Simulation summary

r2SCAN+rVV10 run on amorphous germanium-silicon-tellurium-sulfur (47 at.% Ge, 20 at.% Si, 7 at.% Te and 26 at.% S) (remark: a learned potential made the glass) finished: mass density ρm = 3.919 g/cm^3, tensile modulus = 55.8 GPa, average coordination number = 3.34, average bond length = 2.400 Å, formation energy E_f = -0.0693 eV per atom
r2SCAN+rVV10 run on amorphous Si6Ge5Se58Te31 (remark: a learned potential made the glass) finished: mass density ρm = 4.669 g/cm^3, tensile modulus = 14.9 GPa, average coordination number = 2.29, average bond length = 2.485 Å, formation energy E_f = -0.0399 eV per atom
r2SCAN with HSE06's shift run on amorphous germanium-antimony-tellurium-selenium (45 at.% Ge, 8 at.% Sb, 19 at.% Te and 28 at.% Se) (remark: a learned potential made the glass; this method failed a lab check: Tauc gap, between like materials) finished: theoretical optical gap E_opt from Tauc extrapolation = 0.570 eV
r2SCAN+rVV10 run on amorphous Zr17.3Al9.7Hf5.5Nb2.1O65.4 (remark: a learned potential made the glass) finished: mass density ρm = 5.686 g/cm^3, tensile modulus = 141 GPa, mean cation coordination number = 6.00, average bond length = 2.051 Å, formation energy E_f = -3.51 eV per atom
r2SCAN+rVV10 run on amorphous Si71Mg24Ba5 oxynitride with 66% N (remark: a learned potential made the glass) finished: mass density ρm = 3.076 g/cm^3, tensile modulus = 156 GPa, mean cation coordination number = 4.34, average bond length = 1.930 Å, formation energy E_f = -1.72 eV per atom
a learned potential run on amorphous Si24.2Mg14.8O56.7N4.3 finished: ρ_mass = 2.565 g/cm^3, atomic density = 76.99 atoms/nm³, mean cation coordination number = 4.291
r2SCAN with HSE06's shift run on amorphous Al55Si28Hf17 oxynitride with 41% N (remark: a learned potential made the glass) finished: theoretical optical gap E_opt from Tauc extrapolation = 4.48 eV, optical constant n at 633 nm = 1.943
r2SCAN+rVV10 run on amorphous Si30.1B4.7Al4.3O35.3N25.6 (remark: a learned potential made the glass) finished: mass density ρm = 2.748 g/cm^3, tensile modulus = 152 GPa, mean cation coordination number = 3.89, average bond length = 1.673 Å, formation energy E_f = -2.06 eV per atom